First-principles data

At the PBEsol on HSE06 geometries level, the (V_Si–V_O) defect complex in disilicon dinitride oxide (Cmc21) (charge -3, spin 1/2, about C1 symmetry, nucleus: O with 2 Si at 1.63 Å, 4.28 Å from the atom with the most spin) shows an isotropic ¹⁷O hyperfine coupling a of -4.62 MHz, an axial ¹⁷O hyperfine coupling b (A∥ = a + 2b) of -0.82 MHz, a quadrupole coupling eQVzz/h of ¹⁷O of -5.20 MHz and a net spin on the atom (in its Voronoi cell) of 0.006 electrons. At the PBEsol on HSE06 geometries level, the Ru_Hf defect in monoclinic hafnium(IV) oxide (P21/c) (charge +1, spin 3/2, about C1 symmetry, nucleus: O with 1 Ru at 1.92 Å and 2 Hf at 2.21 to 2.23 Å, 1.92 Å from the atom with the most spin) shows an isotropic ¹⁷O hyperfine coupling a of -2.29 MHz, an axial ¹⁷O hyperfine coupling b (A∥ = a + 2b) of -6.39 MHz, a quadrupole coupling eQVzz/h of ¹⁷O of -4.42 MHz and a net spin on the atom (in its Voronoi cell) of 0.229 electrons. At the r2SCAN on HSE06 geometries level, the O_i defect in α-aluminum(III) oxide (R-3c) (charge +2, spin 1, about C1 symmetry, nucleus: O with 4 Al at 1.87 to 2.03 Å, 2.29 Å from the atom with the most spin) (remark: a lower, rearranged state exists; the ground state is unsure; in a test radical the isotropic part was over 25% off the all-electron value) shows an isotropic ¹⁷O hyperfine coupling a of -8.14 MHz and an axial ¹⁷O hyperfine coupling b (A∥ = a + 2b) of -8.13 MHz. According to r2SCAN on HSE06 geometries, Cu on Ti's site in rutile TiO2 (P42/mnm) (charge +2, spin 5/2, about C1 symmetry, nucleus: O with 3 Ti at 1.92 to 2.09 Å, 3.49 Å from the atom with the most spin, mean of 2 alike) (remark: a lower, rearranged state exists; in a test radical the isotropic part was over 25% off the all-electron value) has an isotropic ¹⁷O hyperfine coupling a of -3.45 MHz and an axial ¹⁷O hyperfine coupling b (A∥ = a + 2b) of 1.46 MHz. At the PBEsol on HSE06 geometries level, a vacancy of Ge in alpha-quartz GeO2 (P3121) (charge -1, spin 1/2, about C1 symmetry, nucleus: O with 1 O at 1.45 Å and 1 Ge at 1.81 Å, part of the defect, 2.9 Å from the atom with the most spin) (remark: this charge is never the stable one; another electronic state than HSE06's) shows an isotropic ¹⁷O hyperfine coupling a of -8.34 MHz, an axial ¹⁷O hyperfine coupling b (A∥ = a + 2b) of -15.9 MHz, a quadrupole coupling eQVzz/h of ¹⁷O of -16.7 MHz and a net spin on the atom (in its Voronoi cell) of 0.091 electrons. According to hybrid DFT (HSE06), the (C_O–B_Si) defect complex in quartz (silicon(IV) oxide) (P3221) (charge -1, spin 1, about C1 symmetry, nucleus: O with 2 Si at 1.60 to 1.63 Å, 2.78 Å from the atom with the most spin) has an isotropic ¹⁷O hyperfine coupling a of -13.8 MHz, an axial ¹⁷O hyperfine coupling b (A∥ = a + 2b) of -1.86 MHz, a quadrupole coupling eQVzz/h of ¹⁷O of -5.29 MHz, a field-gradient asymmetry η of 0.16, a net spin on the atom (in its Voronoi cell) of 0.031 electrons and a net s spin on the atom (in its PAW sphere) of 0.003 electrons. At the hybrid DFT (HSE06) level, the Ca_In defect in cubic diindium trioxide (charge 0, spin 1/2, on the In site with 6 O at a mean 2.18 Å, about C1 symmetry, nucleus: O with 2 In at 2.16 to 2.23 Å and 1 Ca at 2.42 Å, with the most spin) (remark: a lower, rearranged state exists) shows an isotropic ¹⁷O hyperfine coupling a of -39.9 MHz, an axial ¹⁷O hyperfine coupling b (A∥ = a + 2b) of -116 MHz, a quadrupole coupling eQVzz/h of ¹⁷O of -13.7 MHz, a field-gradient asymmetry η of 0.29, a net spin on the atom (in its Voronoi cell) of 0.775 electrons and a net s spin on the atom (in its PAW sphere) of 0.011 electrons. At the PBEsol on HSE06 geometries level, As on Zr's site in monoclinic ZrO2 (P21/c) (charge 0, spin 1/2, about C1 symmetry, nucleus: O with 1 As at 1.81 Å and 2 Zr at 2.16 to 2.21 Å, 1.81 Å from the atom with the most spin) (remark: this charge is never the stable one) shows an isotropic ¹⁷O hyperfine coupling a of -37.0 MHz, an axial ¹⁷O hyperfine coupling b (A∥ = a + 2b) of -19.5 MHz, a quadrupole coupling eQVzz/h of ¹⁷O of -5.74 MHz and a net spin on the atom (in its Voronoi cell) of 0.118 electrons.